First-principles data

tetragonal strontium hafnate (I4/mcm, #140), under biaxial strain of +1.5% in the (100) plane; r2SCAN; calculated bandgap 4.5 eV [lab value: unstrained SrHfO3 (cubic perovskite, Pm-3m): band gap = 6.1 eV]